Calculated properties

Task: estimate the hybrid DFT (HSE06) result for the (010) surface of Sc5ZrSb6 in C2/m (18.4 Å film).
Answer: density of states within about 0.2 eV of the Fermi level 0.237 states/eV per atom

Task: estimate the rMS-RPBEl result for a tetragonal ScTiCo2(110) slab in P4/mmm, #123 (slab thickness = 8.4 Å) (remark: doubtful).
Answer: density of states within about 0.2 eV of the Fermi level 0.702 states/eV per atom, spin polarisation near the Fermi level -17.84 % and largest spin moment on one atom 1.116 μB

Task: estimate the r²SCAN+SOC result for the (100) surface of CaRhBi in Pnma (7.3 Å film).
Answer: density of states within about 0.2 eV of the Fermi level 0.479 states/eV per atom

Task: estimate the DFT (r2SCAN) result for a (010) film of Sr2Ag2Ge (about 12 Å thick (on the ordered crystal's own axes), with Zn for the outermost Ag).
Answer: density of states within about 0.2 eV of the Fermi level 0.399 states/eV per atom

Task: estimate the DFT-LDA result for the (110) surface of BaIrIn2 in Cmcm (12.3 Å film) (remark: doubtful).
Answer: density of states within about 0.2 eV of the Fermi level 0.724 states/eV per atom

Task: estimate the HSE03 result for La3AuAg3 in Imm2.
Answer: density of states within about 0.2 eV of the Fermi level 0.755 states/eV per atom

Q: What does r²SCAN+SOC give for a rhombohedral HfZr2NbN4(11-20) slab in R3m, #160 (slab thickness = 6.4 Å)?
A: The density of states within about 0.2 eV of the Fermi level is 0.486 states/eV per atom.

Q: What does DFT (r2SCAN) give for ScZr3Cu4 in P4/mmm?
A: The density of states within about 0.2 eV of the Fermi level is 1.131 states/eV per atom.

Task: estimate the hybrid DFT (HSE06) result for Au2Pd3Sn2 in C2/m.
Answer: density of states within about 0.2 eV of the Fermi level 0.252 states/eV per atom

Q: What does rev-vdW-DF2 give for tetragonal La2Pd2Ge in P4/mbm, #127?
A: The density of states within about 0.2 eV of the Fermi level is 0.637 states/eV per atom.

Q: What does r²SCAN+SOC give for a tetragonal Y2ScAu2(100) slab in P4/mbm, #127 (slab thickness = 11.9 Å)?
A: The density of states within about 0.2 eV of the Fermi level is 1.015 states/eV per atom.

Task: estimate the hybrid DFT (HSE06) result for a tetragonal YSc2Sb3(100) slab in I4/mmm, #139 (slab thickness = 8.4 Å).
Answer: density of states within about 0.2 eV of the Fermi level 0.083 states/eV per atom

Q: What does HISS give for tetragonal Ti3Nb2Ru5 in P4/mmm, #123?
A: The density of states within about 0.2 eV of the Fermi level is 0.251 states/eV per atom.

Task: estimate the HSE03+SOC result for a sheet of NbNi2Te2Se in P21/m (2 layers).
Answer: density of states within about 0.2 eV of the Fermi level 0.244 states/eV per atom

Task: estimate the MS-PBEl result for a 2D sheet of trigonal IrNi3Se8 in P-3m1, #164 (2 layers thick).
Answer: density of states within about 0.2 eV of the Fermi level 0.352 states/eV per atom

Task: estimate the DFT (PBEsol) result for a tetragonal Y3ScAg2(110) slab in P4/mmm, #123 (slab thickness = 10.0 Å).
Answer: density of states within about 0.2 eV of the Fermi level 1.151 states/eV per atom